Q: What does r²SCAN give for monoclinic Ca4TeSI2 (P2/m)?
A: The lowest optical-branch frequency at the BZ center (negative for an imaginary mode) is 56.17 cm⁻¹.

Task: estimate the PET-OMAD-S (machine-learned potential) result for monoclinic MgMoSe4 (P2/c) (remark: without LO-TO splitting).
Answer: highest phonon wavenumber at q = 0 (without LO–TO splitting) 261 cm⁻¹

Task: estimate the r²SCAN+rVV10 result for trigonal GeAs4STe6 (P-3m1) (lattice fixed to that of GeSb4STe6).
Answer: lowest optical-branch frequency at the BZ center (negative for an imaginary mode) -117.3 cm⁻¹

Q: What does PBEsol give for Ga4P2AsSb (P-4m2)?
A: The calculated lowest direct band-gap energy E_dir is 0.443 eV.